First-principles data

With r²SCAN, we obtain for Ti4N5 [C2/m] (spin-orbit: if heavy) a resistivity at 300 K of a square wire 8 nm wide in r2SCAN, with any correction for spin-orbit coupling of 61.1 μΩ cm. Calculations on La2Pd4Si3P [P4mm] with r²SCAN yield a resistivity at 300 K of a square wire 8 nm wide in r2SCAN, with any correction for spin-orbit coupling of 25.2 μΩ cm, a Drude lifetime of the electrons at 300 K in r2SCAN, with any correction for spin-orbit coupling of 9.4 fs, a phonon-limited resistivity at 77 K by Ziman's formula in r2SCAN, with any correction for spin-orbit coupling of 4.16 μΩ cm, a plasma energy in r2SCAN, with any correction for spin-orbit coupling of 4.64 eV, a rise of the phonon-limited resistivity with temperature at 300 K of 0.363 % per K and a ratio of the highest to the lowest resistivity by direction in r2SCAN, with any correction for spin-orbit coupling of 2.02. With r²SCAN, we obtain for Ca4SiAs [P4/mmm] a resistivity at 300 K of a square wire 8 nm wide in r2SCAN, with any correction for spin-orbit coupling of 82.5 μΩ cm, a Drude lifetime of the electrons at 300 K in r2SCAN, with any correction for spin-orbit coupling of 13.0 fs, a phonon-limited resistivity at 77 K by Ziman's formula in r2SCAN, with any correction for spin-orbit coupling of 7.91 μΩ cm, a plasma energy in r2SCAN, with any correction for spin-orbit coupling of 2.63 eV, a rise of the phonon-limited resistivity with temperature at 300 K in r2SCAN, with any correction for spin-orbit coupling of 0.365 % per K and a ratio of the highest to the lowest resistivity by direction of 1.10. With r²SCAN, we obtain for ZrIn [P4/mmm] a resistivity at 300 K of a square wire 8 nm wide in r2SCAN, with any correction for spin-orbit coupling of 19.1 μΩ cm, a Drude lifetime of the electrons at 300 K in r2SCAN, with any correction for spin-orbit coupling of 12.9 fs, a phonon-limited resistivity at 77 K by Ziman's formula of 2.57 μΩ cm, a plasma energy in r2SCAN, with any correction for spin-orbit coupling of 5.05 eV, a rise of the phonon-limited resistivity with temperature at 300 K in r2SCAN, with any correction for spin-orbit coupling of 0.355 % per K and a ratio of the highest to the lowest resistivity by direction in r2SCAN, with any correction for spin-orbit coupling of 2.53. Calculations on L12 Cu3Ag with r²SCAN yield a resistivity at 300 K of a square wire 8 nm wide in r2SCAN, with any correction for spin-orbit coupling of 11.7 μΩ cm, a Drude lifetime of the electrons at 300 K in r2SCAN, with any correction for spin-orbit coupling of 26.7 fs, a phonon-limited resistivity at 77 K by Ziman's formula of 0.43 μΩ cm, a plasma energy in r2SCAN, with any correction for spin-orbit coupling of 8.53 eV, a rise of the phonon-limited resistivity with temperature at 300 K in r2SCAN, with any correction for spin-orbit coupling of 0.356 % per K and a ratio of the highest to the lowest resistivity by direction in r2SCAN, with any correction for spin-orbit coupling of 1.00. Calculations on Ag8Cd [I4/mmm] with r²SCAN yield a resistivity at 300 K of a square wire 8 nm wide in r2SCAN, with any correction for spin-orbit coupling of 11.8 μΩ cm, a Drude lifetime of the electrons at 300 K in r2SCAN, with any correction for spin-orbit coupling of 24.8 fs, a phonon-limited resistivity at 77 K by Ziman's formula of 0.52 μΩ cm, a plasma energy in r2SCAN, with any correction for spin-orbit coupling of 8.70 eV, a rise of the phonon-limited resistivity with temperature at 300 K in r2SCAN, with any correction for spin-orbit coupling of 0.346 % per K and a ratio of the highest to the lowest resistivity by direction in r2SCAN, with any correction for spin-orbit coupling of 1.04. With r²SCAN, we obtain for YZr2Ru3 [P-3m1] (spin-orbit: if heavy) a resistivity at 300 K of a square wire 8 nm wide in r2SCAN, with any correction for spin-orbit coupling of 20.6 μΩ cm. Calculations on La5Ni6In11 [Cmmm] with r²SCAN yield a resistivity at 300 K of a square wire 8 nm wide in r2SCAN, with any correction for spin-orbit coupling of 39.3 μΩ cm, a Drude lifetime of the electrons at 300 K of 21.1 fs, a phonon-limited resistivity at 77 K by Ziman's formula in r2SCAN, with any correction for spin-orbit coupling of 11.18 μΩ cm, a plasma energy in r2SCAN of 2.02 eV, a rise of the phonon-limited resistivity with temperature at 300 K in r2SCAN, with any correction for spin-orbit coupling of 0.348 % per K and a ratio of the highest to the lowest resistivity by direction in r2SCAN, with any correction for spin-orbit coupling of 5.99. Calculations on Zr6C5 [C2/m] with r²SCAN yield a resistivity at 300 K of a square wire 8 nm wide in r2SCAN, with any correction for spin-orbit coupling of 33.6 μΩ cm, a Drude lifetime of the electrons at 300 K in r2SCAN, with any correction for spin-orbit coupling of 19.0 fs, a phonon-limited resistivity at 77 K by Ziman's formula in r2SCAN, with any correction for spin-orbit coupling of 1.21 μΩ cm, a plasma energy in r2SCAN, with any correction for spin-orbit coupling of 3.55 eV, a rise of the phonon-limited resistivity with temperature at 300 K in r2SCAN, with any correction for spin-orbit coupling of 0.493 % per K and a ratio of the highest to the lowest resistivity by direction in r2SCAN, with any correction for spin-orbit coupling of 1.41. With r²SCAN, we obtain for Sc3Zr2N4 [C2/m] a resistivity at 300 K of a square wire 8 nm wide in r2SCAN, with any correction for spin-orbit coupling of 59.8 μΩ cm, a Drude lifetime of the electrons at 300 K in r2SCAN, with any correction for spin-orbit coupling of 14.2 fs, a phonon-limited resistivity at 77 K by Ziman's formula in r2SCAN, with any correction for spin-orbit coupling of 2.75 μΩ cm, a plasma energy in r2SCAN, with any correction for spin-orbit coupling of 2.93 eV, a rise of the phonon-limited resistivity with temperature at 300 K in r2SCAN, with any correction for spin-orbit coupling of 0.455 % per K and a ratio of the highest to the lowest resistivity by direction in r2SCAN, with any correction for spin-orbit coupling of 1.28. With r²SCAN, we obtain for Ti4Ni2P3 [Amm2] a resistivity at 300 K of a square wire 8 nm wide in r2SCAN, with any correction for spin-orbit coupling of 67.3 μΩ cm, a Drude lifetime of the electrons at 300 K in r2SCAN, with any correction for spin-orbit coupling of 14.6 fs, a phonon-limited resistivity at 77 K by Ziman's formula in r2SCAN, with any correction for spin-orbit coupling of 7.24 μΩ cm, a plasma energy in r2SCAN, with any correction for spin-orbit coupling of 2.11 eV, a rise of the phonon-limited resistivity with temperature at 300 K in r2SCAN, with any correction for spin-orbit coupling of 0.401 % per K and a ratio of the highest to the lowest resistivity by direction in r2SCAN, with any correction for spin-orbit coupling of 2.20. Calculations on NbMo [Cmmm] with r²SCAN yield a resistivity at 300 K of a square wire 8 nm wide in r2SCAN, with any correction for spin-orbit coupling of 12.0 μΩ cm, a Drude lifetime of the electrons at 300 K of 13.8 fs, a phonon-limited resistivity at 77 K by Ziman's formula in r2SCAN, with any correction for spin-orbit coupling of 0.63 μΩ cm, a plasma energy in r2SCAN of 8.17 eV, a rise of the phonon-limited resistivity with temperature at 300 K in r2SCAN, with any correction for spin-orbit coupling of 0.377 % per K and a ratio of the highest to the lowest resistivity by direction in r2SCAN, with any correction for spin-orbit coupling of 1.07. With r²SCAN, we obtain for In3Se4 [R-3m] a resistivity at 300 K of a square wire 8 nm wide in r2SCAN, with any correction for spin-orbit coupling of 93.9 μΩ cm, a Drude lifetime of the electrons at 300 K in r2SCAN, with any correction for spin-orbit coupling of 4.5 fs, a phonon-limited resistivity at 77 K by Ziman's formula in r2SCAN, with any correction for spin-orbit coupling of 22.60 μΩ cm, a plasma energy in r2SCAN of 3.31 eV, a rise of the phonon-limited resistivity with temperature at 300 K in r2SCAN, with any correction for spin-orbit coupling of 0.340 % per K and a ratio of the highest to the lowest resistivity by direction in r2SCAN, with any correction for spin-orbit coupling of 7.47. With r²SCAN, we obtain for Y4ZrN5 [C2/m] (spin-orbit: if heavy) a resistivity at 300 K of a square wire 8 nm wide in r2SCAN, with any correction for spin-orbit coupling of 43.4 μΩ cm. With r²SCAN, we obtain for ScTi2N3 [Immm] a resistivity at 300 K of a square wire 8 nm wide in r2SCAN, with any correction for spin-orbit coupling of 25.2 μΩ cm, a Drude lifetime of the electrons at 300 K in r2SCAN, with any correction for spin-orbit coupling of 7.0 fs, a phonon-limited resistivity at 77 K by Ziman's formula in r2SCAN, with any correction for spin-orbit coupling of 1.26 μΩ cm, a plasma energy in r2SCAN, with any correction for spin-orbit coupling of 6.08 eV, a rise of the phonon-limited resistivity with temperature at 300 K of 0.454 % per K and a ratio of the highest to the lowest resistivity by direction in r2SCAN, with any correction for spin-orbit coupling of 1.31. With r²SCAN, we obtain for Pd3S2 [R32] a resistivity at 300 K of a square wire 8 nm wide in r2SCAN, with any correction for spin-orbit coupling of 51.7 μΩ cm, a Drude lifetime of the electrons at 300 K in r2SCAN, with any correction for spin-orbit coupling of 14.1 fs, a phonon-limited resistivity at 77 K by Ziman's formula in r2SCAN, with any correction for spin-orbit coupling of 4.87 μΩ cm, a plasma energy in r2SCAN of 3.22 eV, a rise of the phonon-limited resistivity with temperature at 300 K in r2SCAN, with any correction for spin-orbit coupling of 0.372 % per K and a ratio of the highest to the lowest resistivity by direction in r2SCAN, with any correction for spin-orbit coupling of 1.07.